We ran DFT (r2SCAN) on interstitial C near the interface of amorphous Al2O3 on amorphous InGaZn4O7 (0.1 Å into the amorphous Al2O3 from interface 2, bonded to 2 O + 1 Zn at charge +3, bonded to 1 Ga + 1 O + 1 Zn at charge 0) (remark: one site in one model; shallow levels aren't counted; includes a wider rearrangement of the stack; a charge that is stable in HSE06 wasn't tried in r2SCAN; the defect moves or rebonds away from this site) and found that its stable charge across the gap of amorphous InGaZn4O7 is 2 e.